Computed values

Crystal, System, Theory, Quadrupole coupling eQVzz/h of ⁷³Ge [MHz], Net spin on the atom (in its Voronoi cell) [electrons]
argutite (germanium dioxide), "zinc at the germanium position (Zn_Ge), charge +1, spin 3/2, about C2h symmetry, nucleus: Ge with 6 O at 1.82 to 1.93 Å, 1.93 Å from the atom with the most spin, mean of 2 alike", r2SCAN on HSE06 geometries, 16.8, -0.010